Calculated properties

Compound; System; Functional; Remark; Result
Al2O3 (amorphous, 7.2 surface F per nm²); "surface Al atom (bonded to F and 2 O, and to C of the adsorbate; 1.1 Å below the adsorbate-free surface's top heavy atom) beside reacted CF2 (split into CF (on Al and O) and F (on Al)), adsorbate coverage of 0.90 per nm²"; r2SCAN ΔSCF on r2SCAN+rVV10 geometries; "its lab check passed, but had no case like this; one small patch, and a learned potential made the glass; the surface is metastable, as it has a lower form; other products may be lower"; "EB(Al 2p3/2) − EB(substrate Al 2p3/2) -0.61 eV; initial-state contribution to the Al 2p3/2 core-level shift relative to the substrate peak -1.02 eV; final-state component of the Al 2p3/2 CLS (referenced to the substrate line) 0.41 eV"
F-covered AlN(0001) (3 F per 4 topmost Al); "surface Al atom (bonded to 3 N, and to C of the adsorbate; 1.8 Å below the adsorbate-free surface's top heavy atom; one of 2 alike) beside intact adsorbed SiMe3Cl, adsorbate coverage of 1.00 per nm²"; HSE06 ΔSCF on r2SCAN+rVV10 geometries; "its lab check passed, but had no case like this; the slab has an unscreened polarization field; the slab's own field lowers the top's lines by roughly 0.55 eV against the substrate's; at best metastable, as a reacted form is lower; a bond of the surface opens"; EB(Al 2p3/2) − EB(substrate Al 2p3/2) 0.71 eV